Calculated properties

formula, case, functional, remark, ⁴⁵Sc quadrupolar coupling constant C_Q [MHz]
monoclinic hafnium oxide, "pair made of Sc on the Hf site and La on the Hf site, charge -1, spin 1/2, about C1 symmetry, nucleus: Sc with 7 O at 2.03 to 2.63 Å, part of the defect, 2.04 Å from the atom with the most spin", r2SCAN on HSE06 geometries, not checked against measurements; this charge is never the stable one, 13.8